Computed values

crystal & space group & system & method & remark & result \\
\hline
FeCo3Pd2 & P3m1 & (11-20) surface, 7.8 Å film & DFT-PBEsol & - & specific surface energy 2.17 J/m2 \\
TiNbMoS6 & - & sheet & LDA (VWN) & doubtful: it includes the strain energy of another functional's geometry & mixing energy relative to isostructural Ti2MoS6 and Nb2MoS6 sheets 12.20 meV atom⁻¹ \\
Co4LaSi & #65 & - & MACE-MPA-0 (machine-learned potential) & - & mean atomic volume 14.4 Å³ per atom \\
Sc5IrZn4 & P4/mmm & - & MACE-MPA-0 (machine-learned potential) & without LO-TO splitting & highest optical phonon frequency at Γ 220 cm-1 \\
Mg2NaCsSb2 & #99 & - & optB88-vdW & - & theoretical largest E_g near the Fermi energy 0.809 eV; theoretical occupied-unoccupied gap 0.809 eV \\
iron germanium telluride & #194 & - & HSE06+D3(BJ) & - & theoretical electronic band gap 0.00 eV \\
ScYB4 & #191 & neutral interstitial C atom (C_i), supercell of 24 atoms & rev-vdW-DF2 & - & DOS within ~0.4 eV of E_F 0.289 states/eV per atom \\
Rh4P4Se3S & R3 & - & hybrid DFT (HSE06) & - & theoretical electronic band gap 1.98 eV \\
(110)-oriented chalcopyrite CGSe surface & - & 7.9 Å thick film & LDA+U & - & ionization energy 5.76 eV \\
(100)-oriented Ti2TaSi3 surface & #10 & 5.6 Å thick film & DFT (r2SCAN) & - & specific surface energy 1.76 J/m2 \\
CaRa2SeO6 & #225 & neutral missing O atom (v_O), vs. pure elements, 40 atoms/cell & DFT-PBEsol & doubtful: the cell isn't fully relaxed & formation energy E_f 2.91 eV \\
La4Pd2Sn5 & C2/m & Ca substituting for La (15-fold site), 1 in 12 & hybrid DFT (HSE06) & - & substitutional energy 0.87 eV \\
Zr2TiRuN4 & P21/m & neutral Zr vacancy (site 2 of 2), 32-atom cell, from the pure elements & DFT (r2SCAN) & - & formation energy E_f 3.44 eV \\
(010)-oriented elemental silicon surface & #11 & 11.5-Å-thick slab passivated with hydrogen & WC & - & ionization energy 4.82 eV \\
Sc10Ge3Te3 & #189 & neutral Sc-on-Te antisite (Sc_Te), supercell of 32 atoms & DFT (r2SCAN) & doubtful: the result may have an error that comes from the set-up or the analysis & average displacement of first-nearest-neighbor atoms away from the defect site -0.039 Å \\
NiC2N2Se2 & #12 & - & DFT (LDA) & - & formation enthalpy 0.36 eV atom⁻¹ \\
Al2AgCuSTe3 & #1 & - & rMS-RPBEl & doubtful: it includes the strain energy of another functional's geometry & formation enthalpy -0.41 eV atom⁻¹ \\
Ga6P2As3Sb & #25 & neutral missing P atom (v_P), supercell of 24 atoms & mTASK & doubtful & net magnetic moment of the simulation cell (spin only) 0.111 Bohr magnetons; max. atomic spin moment m_s 0.018 Bohr magnetons \\
Zn4Mg3Se7 & #160 & Bi incorporated on the Se sublattice (Bi_Se) (site 7 of 7), substitution level 1/21 & optB88-vdW & doubtful: it includes the strain energy of another functional's geometry & substitutional energy 4.03 eV \\
(11-20)-oriented VNb2TaC2 surface & #156 & 6.1 Å thick film & DFT-PBEsol & - & specific surface energy 3.49 J/m2 \\
Ru6YP4 & #187 & - & HSE12s & - & DOS within ~0.4 eV of E_F 0.315 states/eV per atom \\
(11-20)-oriented ZnCuLuAs2 surface & #156 & 6.0 Å thick film & SevenNet-0 (machine-learned potential) & - & specific surface energy 0.82 J/m2 \\
ordered Sn0.0625Si0.4375Ge0.5 & #5 & As incorporated on the Ge sublattice (As_Ge) (site 2 of 4), substitution level 1/24 & hybrid DFT (HSE06) & - & theoretical largest E_g near the Fermi energy 0.768 eV; theoretical occupied-unoccupied gap 0.000 eV \\
ScCo4Sb2 & P42/mnm & - & DFT (LDA) & - & magnetization M 0.49 μ_B/atom \\
InNb3 & #123 & - & SOGGA11 & - & DOS within ~0.4 eV of E_F 0.644 states/eV per atom \\
TiCo4Au & F-43m & Cu substituting for Au, 1 in 4 & DFT (r2SCAN) & doubtful & substitutional energy 0.43 eV \\
W2GaCuO8 & #15 & - & DFT (r2SCAN) & - & length of lattice vector a 9.210 Å; lattice parameter b 11.37 Å; c-axis lattice parameter 4.914 Å \\
SnTa3 & #123 & neutral missing Ta atom (v_Ta) (site 1 of 2), supercell of 32 atoms & DFT (LDA) & - & DOS within ~0.4 eV of E_F 0.748 states/eV per atom \\
SnNi2Nb & - & (110) surface slab, around 11 angstroms thick, outermost tin swapped out for lead & DFT-PBEsol & - & DOS within ~0.2 eV of E_F 0.545 states/eV per atom \\
(010)-oriented Au4HfSc surface & #12 & 5.3 Å thick film & hybrid DFT (HSE06) & - & vacuum work function 4.08 eV \\
Cu2LuO4 & #88 & neutral missing O atom (v_O), supercell of 28 atoms & DFT (r2SCAN) & - & largest displacement magnitude among host-lattice atoms 0.241 Å \\
ZnCd2SSe2 & #6 & Br incorporated on the Se sublattice (Br_Se) (site 3 of 4), substitution level 1/8 & DFT-PBEsol & - & substitutional energy 0.67 eV \\